Simulation summary

At the MS1 level, a (10-11)-oriented film of Pt₂B (with a thickness of about 10 Å) shows an electronic density of states near the Fermi level (within about 0.2 eV) of 0.344 states/eV per atom.
At the rMS-RPBEl level, Mo on the S site (Mo(S)) in GaS [R-3m] (on 1 of 14 sublattice sites) (remark: doubtful: it includes the strain energy of another functional's geometry) shows a substitution energy E_sub of 5.61 eV.
At the PBEsol+DMFT level, ZrTiB₄ [P6/mmm] shows a maximum long-time d-shell magnetic moment in the paramagnetic phase of 0.041 μ_B, a largest equal-time local magnetic moment of any d shell of 1.546 μ_B and a quasiparticle mass enhancement of 1.053.
According to HISS+SOC, the (11-20) RbScTe₂ surface [P6₃/mmc] (6.4 Å thick film) has a calculated E_gap of 1.95 eV.